Computed values

At the PBEsol on HSE06 geometries level, Mg on Al's site next to Zn on Al's site in wurtzite AlN (P63mc) (charge -1, spin 1/2, about Cs symmetry) shows a net spin on all the Al atoms of 0.02 electrons, a net spin on all the Mg atoms of 0.01 electrons, a net spin on all the N atoms of 0.91 electrons and a net spin on all the Zn atoms of 0.07 electrons.
According to DD-PBE0 on HSE06 geometries, Al on Ga's site next to Mn on Ga's site in wurtzite GaN (P63mc) (charge +1, spin 3/2, about C1 symmetry) has a net spin on all the Al atoms of 0.01 electrons, a net spin on all the Ga atoms of 0.10 electrons, a net spin on all the Mn atoms of 3.00 electrons and a net spin on all the N atoms of -0.11 electrons.
According to DFT-HSE06, the La-C pair (La(Al)–C(Al)) in alpha-Al2O3 (spin-1/2 center with charge 0 and roughly C1 symmetry) has a net spin on all the Al atoms of 0.03 electrons, a net spin on all the C atoms of 0.69 electrons, a net spin on all the La atoms of 0.00 electrons and a net spin on all the O atoms of 0.28 electrons.